First-principles data

ZnCdGe₂P₄ in I4̄, #82, Au at the Cd position (AuCd), 1 of 4 replaced by GGA-PBEsol (remark: doubtful) → average distance from the dopant site to its 4 nearest neighbors 2.412 Å
NbO (niobium oxide) in Pm3̄m, #221, Se at the O position (SeO), 1 of 12 replaced by GGA-PBEsol → average distance from the dopant site to its 4 nearest neighbors 2.412 Å, change in average atomic volume 5.046 %